Computed values

Within DFT-r2SCAN, RhPdAl2 [P4/mmm] is found to have a N_4d(E_F) of Rh in states/(eV·Rh atom) of 0.65, a N_4d(E_F) of Pd in states/(eV·Pd atom) of 0.24 and a N_3p(E_F) of Al in states/(eV·Al atom) of 0.28. Within DFT-r2SCAN, ScAg6Si2 [P4/mmm] is found to have a N_3d(E_F) of Sc in states/(eV·Sc atom) of 0.77, a N_4d(E_F) of Ag in states/(eV·Ag atom) of 0.054 and a N_3p(E_F) of Si in states/(eV·Si atom) of 0.32.